DFT results

## Ru2As in Pnma
r2SCAN results
net magnetic moment μ: 0.00 μB/atom

## Rb2CdPb in Cmcm
r2SCAN results
D_calc: 4.73 g cm⁻³
decomposition energy (negative if stable): -48 meV/atom
atomisation energy per atom: 1.61 eV per atom

## Hf3Nb7 in C2/m, no spin
r2SCAN results
average volume per atom: 19.3 Å³ per atom

## LaMgZn in P-62m
PBE results
bulk elastic modulus: 43 GPa

## Li5NiN2 in P-3m1
PBE results
bulk elastic modulus: 56 GPa

## Mn2TiBr6 in P-31m
r2SCAN+U+rVV10 results
average volume per atom: 26.9 Å³ per atom

## CmB6 in Pm-3m
r2SCAN results
average volume per atom: 9.9 Å³ per atom

## K2V4O9 in I-4, bands: r2scan
constrained RPA (on r2SCAN's bands without spin) results
cRPA Hubbard U for the frontier d bands: 3.2 eV
U/W (cRPA, frontier d bands): 4.28